| Compound | Symmetry | System | Method | Density of states within about 0.4 eV of the Fermi level [states/eV per atom] |
|---|---|---|---|---|
| NbMnB2 | Amm2 | non-spin-polarized | PW91 | 0.866 |